Calculated properties

compound; theory; remark; energy of the segregated solute minus that at its most stable site in bulk Cu [eV]
Zr diffusion along the Σ13 (320)[001] symmetric tilt grain boundary in fcc Cu; r2SCAN meta-GGA; this method missed its lab check; -1.29